Computed values

Calculations on H in Cu with 100 ppm Ti at 260 °C with VASP (PBEsol) yield a migration barrier of 0.410 eV, an E_bind (trap) of 0.100 eV and a log10 of the effective diffusion coefficient in m² s⁻¹ of -10.16.